{"formula": "ordered HfS0.75Se1.25", "sg": "P3m1", "case": "P_Se (site 4 of 5), 1 out of 20", "xc": "r2SCAN+D3(BJ)", "remark": "doubtful: the moment doesn't fit the electron count, so bands are partly filled on this k-mesh", "calculated widest gap near the Fermi level [eV]": 0.246, "calculated gap between filled and empty levels [eV]": 0.000}
{"formula": "IrGe4", "sg": "Ccce", "case": "(001) slab, 5.7 Å thick layer", "xc": "GGA-PBEsol", "density of states within about 0.2 eV of the Fermi level [states/eV per atom]": 0.511}
{"formula": "BaThP2O8", "sg": "C2/c", "case": "V_O× (site 2 of 4), calculated in a cell of 48 atoms", "xc": "r²SCAN", "calculated widest gap near the Fermi level [eV]": 3.989, "calculated gap between filled and empty levels [eV]": 3.989}
{"formula": "Ta4NbMoC3", "sg": "P3m1", "case": "neutral Ta vacancy (site 1 of 4), 36-atom cell, from the pure elements", "xc": "r²SCAN", "formation energy [eV]": 5.1}
{"formula": "PtAu8Ag6", "sg": "R-3", "xc": "PET-OMAD-S (machine-learned potential)", "shear modulus (Hill average) [GPa]": 13.24, "Young's modulus (Hill average) [GPa]": 38.54, "elastic constant C11 [GPa]": 177.5, "elastic constant C12 [GPa]": 129.9, "elastic constant C13 [GPa]": 119.7, "elastic constant C33 [GPa]": 199.9}
{"formula": "Li4SeO5", "sg": "C2/c", "case": "(001) slab, 7.8 Å thick layer", "xc": "HSE", "calculated smallest direct gap [eV]": 5.030}
{"formula": "Ta5Rh", "sg": "Cmmm", "xc": "HSE", "density of states within about 0.4 eV of the Fermi level [states/eV per atom]": 0.598}
{"formula": "ordered GaP0.5As0.5", "sg": "P21/m", "xc": "GGA-PBEsol", "hole mass (harmonic mean over directions) [m_e]": 0.163}
{"formula": "monoclinic MgWO4", "case": "Co_Mg, 1 out of 8", "xc": "PBEsol+DMFT", "largest lasting moment of a d shell in the paramagnet [μB]": 2.850, "largest instantaneous moment of a d shell [μB]": 2.881}
{"formula": "rocksaline MgMoN2", "case": "vanadium-on-Mg substitution, 1 out of 8", "xc": "PBEsol+DMFT", "largest lasting moment of a d shell in the paramagnet [μB]": 2.797, "largest instantaneous moment of a d shell [μB]": 2.952}
{"formula": "Pt7Cu", "sg": "Fm-3m", "case": "Ag substituting for Cu, 1 in 4", "xc": "HSE", "remark": "doubtful: it includes the strain energy of another functional's geometry", "substitution energy [eV]": 0.7}
{"formula": "Zr3CoNi2Al3", "sg": "P-62m", "xc": "PET-OMat-S (machine-learned potential)", "volume [Å³ per atom]": 16}
{"formula": "LaYAgCu", "case": "slab model of the (110) surface, ca. 8 Å thick, outermost silver exchanged for cadmium", "xc": "HSE", "work function [eV]": 3.3}
{"formula": "Hf5TaFe4", "sg": "P4/mmm", "xc": "r²SCAN", "density of states within about 0.2 eV of the Fermi level [states/eV per atom]": 0.421}
{"formula": "LiSbF6", "sg": "R-3", "case": "Zn substituting for Li, 1 in 4", "xc": "PBEsol+D3(BJ)", "remark": "doubtful: it includes the strain energy of another functional's geometry", "substitution energy [eV]": 3.6}
{"formula": "Ni8N", "sg": "Fm-3m", "case": "(111) slab, 16.4 Å thick layer", "xc": "GGA-PBEsol", "work function [eV]": 5.4}
{"formula": "ordered Cd0.2Hg0.8S0.4Se0.6", "sg": "Imm2", "case": "V_Hg× (site 1 of 4), 30-atom host supercell, chemical potentials taken from the elemental phases", "xc": "r²SCAN", "formation energy [eV]": 2.6}
{"formula": "Mg2Ag3In", "sg": "Cmmm", "case": "neutral H interstitial, 36-atom cell", "xc": "HSE", "density of states within about 0.4 eV of the Fermi level [states/eV per atom]": 0.180}
{"formula": "AuCuF6", "sg": "P21/c", "case": "(010) slab, 8.3 Å thick layer", "xc": "LDA", "remark": "doubtful: it includes the strain energy of another functional's geometry", "surface energy [J/m²]": 0.9}
{"formula": "Ir2Rh", "sg": "P4/mmm", "xc": "r2SCAN+SOC", "density of states within about 0.2 eV of the Fermi level [states/eV per atom]": 1.021}
{"formula": "Hg2Mg2BeSe3Te2", "sg": "Cm", "xc": "GGA-PBEsol", "onset of strong absorption (10 per μm) [eV]": 2.034, "reflectance at 589 nm [%]": 30.95, "refractive index at 589 nm": 3.417, "extinction coefficient at 589 nm": 0.533, "refractive index at 193 nm": 1.794, "extinction coefficient at 193 nm": 2.165}
{"formula": "ordered In0.4Ga0.2Al0.4N", "sg": "F222", "xc": "HSE", "calculated band gap [eV]": 2.1}
{"formula": "Au3Cu2Zn3", "sg": "P-62m", "case": "(10-10) slab, 18.1 Å thick layer", "xc": "HSE", "remark": "doubtful: it includes the strain energy of another functional's geometry", "surface energy [J/m²]": 1.0}
{"formula": "CaY2Pd", "sg": "P4/mmm", "case": "(110) slab, 7.5 Å thick layer", "xc": "MACE-MPA-0 (machine-learned potential)", "surface energy [J/m²]": 0.6}